Computed values

Formula	Space group	Case	Method	Calculated band gap [eV]
Si2GeO6	C222	-	HSE06@PBE	6.40
GeSb2Te4	-	sheet, +1% biaxial strain in its plane	r²SCAN	0.45